Q: What does DFT (r2SCAN) give for NiAs on ZnO(000-1)?
A: The γ_int is 1.21 J/m2.

Task: estimate the DFT (r2SCAN) result for the Ti₅Sn₃/c-BN(001) interface.
Answer: γ_int 2.60 J/m2

Q: What does DFT (r2SCAN) give for the ScGe/ZnO(000-1) interface?
A: The γ_int is -5.36 J/m2.

Q: What does DFT (r2SCAN) give for the Pd₂As/ZnO(0001) interface?
A: The γ_int is 1.14 J/m2.

Task: estimate the DFT (r2SCAN) result for the Rh/AlGaSb₂(001) interface.
Answer: γ_int -1.59 J/m2

Task: estimate the DFT (r2SCAN) result for the RhSb/Ge(110) interface.
Answer: γ_int 0.47 J/m2

Task: estimate the DFT (r2SCAN) result for the CaAu₅/SiGe(001) interface.
Answer: γ_int 0.23 J/m2

Q: What does DFT (r2SCAN) give for the Re₂P/ZnO(000-1) interface?
A: The γ_int is 1.69 J/m2.

Q: What does DFT (r2SCAN) give for the AuCu₃/α-Ga₂O₃(0001) interface?
A: The γ_int is 1.41 J/m2.

Q: What does DFT (r2SCAN) give for the La/AlN(0001) interface?
A: The γ_int is 1.18 J/m2.

Task: estimate the DFT (r2SCAN) result for LaPd3 on c-BN(110).
Answer: γ_int 3.27 J/m2

Task: estimate the DFT (r2SCAN) result for HfN on O-terminated diamond(001).
Answer: γ_int -4.91 J/m2

Task: estimate the DFT (r2SCAN) result for the TiSi/Si(111) interface, with N segregated at the interface.
Answer: γ_int 1.06 J/m2

Q: What does DFT (r2SCAN) give for the TiCr₂/CdSe(10-10) interface?
A: The γ_int is 0.31 J/m2.

Task: estimate the DFT (r2SCAN) result for the NiSi₂/Si(111) interface, with La segregated at the interface.
Answer: γ_int 0.52 J/m2

Q: What does DFT (r2SCAN) give for the CaPb₃/ZnO(10-10) interface?
A: The γ_int is -1.64 J/m2.

Task: estimate the DFT (r2SCAN) result for the TaAl₃/Si(001) interface.
Answer: γ_int 1.24 J/m2

Task: estimate the DFT (r2SCAN) result for the CuS₂/6H-SiC(0001) interface.
Answer: γ_int 1.02 J/m2

Task: estimate the DFT (r2SCAN) result for the ScCu/Si(110) interface.
Answer: γ_int -0.88 J/m2

Task: estimate the DFT (r2SCAN) result for the ZrCr₂/AlGaN₂(000-1) interface.
Answer: γ_int -0.14 J/m2

Task: estimate the DFT (r2SCAN) result for the ZrB₂/6H-SiC(0001) interface.
Answer: γ_int 1.45 J/m2

Task: estimate the DFT (r2SCAN) result for V3Rh on ZnO(000-1).
Answer: γ_int -0.75 J/m2

Task: estimate the DFT (r2SCAN) result for the Ta₂AlC/InP(001) interface.
Answer: γ_int 0.25 J/m2

Task: estimate the DFT (r2SCAN) result for the RhSi/InGaAs₂(001) interface.
Answer: γ_int 1.29 J/m2

Q: What does DFT (r2SCAN) give for the CoSi₂/3C-SiC(110) interface?
A: The γ_int is 2.25 J/m2.

Task: estimate the DFT (r2SCAN) result for Ti3Ir on AlN(10-10).
Answer: γ_int 0.95 J/m2

Task: estimate the DFT (r2SCAN) result for the Rh₂Si/Si(111) interface, with Y segregated at the interface.
Answer: γ_int -0.66 J/m2

Task: estimate the DFT (r2SCAN) result for Sn on α-Ga2O3(0001).
Answer: γ_int 0.90 J/m2

Task: estimate the DFT (r2SCAN) result for the La₅Si₃/In₂AsP(001) interface.
Answer: γ_int -2.30 J/m2

Q: What does DFT (r2SCAN) give for the TaB/ZnS(001) interface?
A: The γ_int is 1.77 J/m2.

Q: What does DFT (r2SCAN) give for the AuGa₂/4H-SiC(000-1) interface?
A: The γ_int is 1.45 J/m2.

Task: estimate the DFT (r2SCAN) result for the YH₂/Si(110) interface.
Answer: γ_int 0.68 J/m2